We ran r2SCAN+rVV10 on Cmcm YGe3(010) on P63/mmc Ru(10-10) and found that its ideal work of separation (W_sep) is 4.56 J/m^2, its shortest distance across the interface is 2.47 Å and its contact potential is -0.273 eV.
We ran r2SCAN+rVV10 with HSE06 band edges on the ZrS₂(0001)/Al₅C₃N(0001) heterointerface and found that its valence-band offset (ZrS₂ minus Al₅C₃N) is -1.20 eV and its conduction-band offset (ZrS₂ minus Al₅C₃N) is -1.83 eV.
We ran r2SCAN+rVV10 with HSE06 band edges on P-3m1 MgCl2(0001) on R-3m RbSmO2(0001) (remark: 4f levels left out) and found that its valence-band offset (MgCl₂ minus RbSmO₂) is -6.33 eV and its conduction-band offset (MgCl₂ minus RbSmO₂) is -4.21 eV.
We ran r²SCAN on hafnium tantalum boride (HfTaB₂) (Amm2) and found that its bulk modulus B is 245 GPa.
When P63/mmc Nb4AlC3(0001) on R-3m Bi2Se3(0001) is calculated with r2SCAN+rVV10 (remark: this method failed a lab check: work of separation), the ideal work of separation (W_sep) is 2.59 J/m^2.
When tetragonal ZrO₂(101) deposited on SrZn₂As₂(0001) is calculated with r2SCAN+rVV10, the ideal work of separation (W_sep) is 0.782 J/m^2, the shortest distance across the interface is 2.01 Å and the interface dipole barrier is -0.415 eV.
We ran r2SCAN+rVV10 on Se(101̄0) deposited on SrO(100) and found that its ideal work of separation (W_sep) is 0.443 J/m^2, its shortest distance across the interface is 1.94 Å and its interface dipole barrier is 1.31 eV.
When rhombohedral GeTe(112̄0) deposited on CuGaS₂(110), fit 2 is calculated with r2SCAN+rVV10, the ideal work of separation (W_sep) is 0.406 J/m^2, the shortest distance across the interface is 2.50 Å and the interface dipole barrier is -0.498 eV.
When Fddd TiGe2(001) on R-3c Ga2O3(0001), fit 2 is calculated with r2SCAN+rVV10, the shortest distance across the interface is 1.97 Å and the interface dipole barrier is -0.283 eV.
We ran r2SCAN+rVV10 with HSE06 band edges on the Li₂Se(110)/InP(110) heterointerface and found that its valence-band offset (Li₂Se minus InP) is -0.967 eV and its conduction-band offset (Li₂Se minus InP) is 1.33 eV.
When amorphous SiO₂/HfO₂ with a mixed-oxide dipole layer (50% B, 50% Eu) is calculated with r²SCAN (remark: a learned potential made the glass), the threshold voltage shift is -0.310 V, the thickness increment Δt is 2.42 Å and the ΔE per cation vs. crystalline oxide is -0.129 eV.
When BaNbO₃(111) on a Ta₂O₅(100) substrate is calculated with r2SCAN+rVV10 with HSE06 band edges (remark: this method failed a lab check: a barrier's change between two metals on one substrate), the electron Schottky barrier is 0.213 eV and the hole Schottky barrier is 4.47 eV.
When ZnAl₂O₄(110) deposited on Ge(110) is calculated with r2SCAN+rVV10, the ideal work of separation (W_sep) is 1.24 J/m^2, the shortest distance across the interface is 1.92 Å and the interface dipole barrier is -0.161 eV.
When Mo₂N(001) deposited on Nb₂Se₉(001) is calculated with r2SCAN+rVV10, the shortest distance across the interface is 2.11 Å and the interface dipole barrier is -1.25 eV.
When TiTa3C4 (Pm-3m) is calculated with r²SCAN, the energy released on reaction with solid Cu is 0.00 eV per Cu atom and the first-stage gravimetric Cu uptake capacity is 0.0 %.
When tetragonal MoO₂(100) deposited on Mg₂NF(100) is calculated with r2SCAN+rVV10, the shortest distance across the interface is 1.74 Å and the interface dipole barrier is 2.65 eV.